DFT results

According to transition-state theory on optB88-vdW//r2SCAN+rVV10 (no better than guessing on published processes), the initial uptake of tricarbonyl(cycloheptatriene)molybdenum with no inhibitor on clean (110) surface of molybdenum in comparison with amorphous HfO₂ bearing 6.7 OH per square nanometer (precursor partial pressure 10 Pa) (remark: r2SCAN+rVV10 missed its lab check on sticking probabilities; first steps on ideal surfaces, not a film's selectivity; one patch of a glass that a learned potential made; this approach missed its lab check on selectivity; uptake on HfO2 may be too low; uptake on Mo(110) may be too high) has a log10 of the uptake selectivity for Mo(110) over HfO₂ (ratio of rates) at 150 °C of 12.1, a log10 of the uptake selectivity for Mo(110) over HfO₂ (ratio of rates) at 250 °C of 11.6 and a log10 of the uptake selectivity for Mo(110) over HfO₂ (ratio of rates) at 350 °C of 10.7.